Simulation summary

Crystal	Space group	experimental value	Method	B_0 [GPa]
ZrNbGa4	C2/m	-	r2SCAN	122
CaLaPt4	F-43m, #216	-	r2SCAN	152
Li2Tl3AgIn6Se12	C2/m, #12	-	r²SCAN+rVV10	52
hexagonal ZrO	-	-	PBEsol	215
CsThPd4Si2P2	P4/mmm	-	r2SCAN	54
ordered Hf0.5Zr0.5O2	P-1, #2	-	r2SCAN	172
Na3Cu4O8	P-1	-	r2SCAN	57
Na2O2	Cmce, #64	-	PBEsol	48
TaWCoPb	P4/nmm, #129	-	r2SCAN	78
ThSiSeS3	C2, #5	-	r2SCAN	52
HgPaF7	P21/m	-	r²SCAN+rVV10	59
ScCoSi2	Cmcm, #63	-	r2SCAN	154
double perovskite Sr2CoNbO6	Fm-3m, #225	-	r²SCAN+U	188
Zr3GaN	Cmcm, #63	-	r2SCAN	153
NiCuZn2	P4/mmm, #123	-	r2SCAN	151
LaGaTe2	P21/m	-	r²SCAN+rVV10	51
Y2Hf2NbN6	C2/m, #12	-	r2SCAN	197
Pr5Si4	P6/mmm, #191	-	r2SCAN	68
La4Ti3O12	P-1	-	r2SCAN	128
BaCuBe12	Fm-3c, #226	-	r2SCAN	89
HfMo2O6	P21/c, #14	-	r2SCAN	261
K3SbO	P1, #1	-	r2SCAN	14
RaAcS2	Fd-3m, #227	-	r2SCAN	58
CaTh4(AsO4)6	P1, #1	-	r2SCAN	57
Li4GeSe4	Pnma	-	r²SCAN+rVV10	31
Ni3V2O8	P4332, #212	Ni3V2O8 (kagome staircase, orthorhombic, Cmce): bulk modulus 139 GPa (298 K, third-order Birch-Murnaghan fit, hydrostatic data up to 7.6 GPa, synchrotron powder XRD)	r²SCAN+U	135
LaZn3N3	P63/mmc, #194	-	r2SCAN	138
MnPt	Pnma	-	r2SCAN	162
Cs3Al11O18	P21/m, #11	-	r²SCAN+rVV10	92
TbVSi	P4/nmm, #129	-	r2SCAN	101
HoPdSb	Pnma	-	r2SCAN	100
Zr2VMnGe2	P-4m2, #115	-	r2SCAN	125